Simulation summary

When gaseous OsH4 (name: osmium tetrahydride) is calculated with ωB97M-V//ωB97X-D3(BJ), the GS spin multiplicity is 1.
We ran ωB97M-V//PBE0-D3(BJ) on gaseous MoO2 and found that its multiplicity of the most stable spin state is 3.
We ran ωB97M-V//ωB97X-D3(BJ) on gaseous NiCl2(PH3)⁺ (cation of: dichloro(phosphine)nickel) and found that its GS spin multiplicity is 2.
We ran ωB97M-V//ωB97X-D3(BJ) on gaseous TiS⁻ (anion of: titanium monosulfide) (remark: spin-contaminated) and found that its GS spin multiplicity is 2.
We ran ωB97M-V//ωB97X-D3(BJ) on gaseous ZrCpF (name: (cyclopentadienyl)fluorozirconium) and found that its GS spin multiplicity is 3.
When gaseous CdF is calculated with ωB97M-V//PBE0-D3(BJ), the multiplicity of the most stable spin state is 2.
We ran ωB97M-V//ωB97X-D3(BJ) on gaseous Cu(SiH3)(acac) (acac: acetylacetonate) and found that its GS spin multiplicity is 2.
We ran ωB97M-V//ωB97X-D3(BJ) on gaseous Ti(SH)3⁻ (anion of: tris(sulfanyl)titanium) and found that its GS spin multiplicity is 3.
We ran ωB97M-V//ωB97X-D3(BJ) on gaseous MoH4 (name: molybdenum tetrahydride) and found that its GS spin multiplicity is 3.
We ran ωB97M-V//ωB97X-D3(BJ) on gaseous Ta(NEtMe) (name: (ethylmethylamido)tantalum) and found that its GS spin multiplicity is 3.
We ran ωB97M-V//ωB97X-D3(BJ) on gaseous Zr(MeCp)2⁺ (cation of: bis(methylcyclopentadienyl)zirconium) and found that its GS spin multiplicity is 2.
We ran ωB97M-V//ωB97X-D3(BJ) on gaseous Ir(SiH3)(CO)4 (name: tetracarbonyl(silyl)iridium) and found that its GS spin multiplicity is 1.